First-principles data

We ran r2SCAN on r2SCAN+rVV10 geometries on a Cl atom (in ClHSi; bonded to Si) of the adsorbed product of the step O-H* + O-SiHCl2* → (O)2SiHCl* + HCl (earlier: SiHCl3 binds at O-H and loses Cl as HCl) on OH-terminated amorphous SiO2 (4.1 OH nm⁻²) (coverage 0.69 per nm²) (remark: one small patch, and a learned potential made the glass; the surface is metastable, as it has a lower form; the product may have lower forms) and found that its atoms-in-molecules (AIM) charge on Cl in the ground state is -0.75 e, its atoms-in-molecules (AIM) charge on Cl with the core vacancy present and its charge counted is 0.06 e and its ΔN_Bader of the adsorbate (core-hole state minus ground state, overestimates charge transfer) is 0.15.
We ran r2SCAN on r2SCAN+rVV10 geometries on a Cl atom (in Cl3W; bonded to W, and to Ru of the surface; one of 2 alike) of reacted WCl5 (split into Cl3W (on Ru) and 2 × Cl (on Ru)) on pristine Ru(0001) (coverage 0.99 per nm²) (remark: other products may be lower) and found that its atoms-in-molecules (AIM) charge on Cl in the ground state is -0.51 e, its atoms-in-molecules (AIM) charge on Cl with the core vacancy present and its charge counted is -0.02 e, its ΔN_Bader of the adsorbate (core-hole state minus ground state, overestimates charge transfer) is 0.73 and its difference between the highest and lowest initial-state Cl 2p3/2 shifts of like atoms is 0.27 eV.